Simulation summary

| compound | symmetry | functional | electronic band gap at the r2SCAN+SOC level [eV] |
|---|---|---|---|
| C12H19NO3 | P1 | r²SCAN + spin-orbit coupling | 4.57 |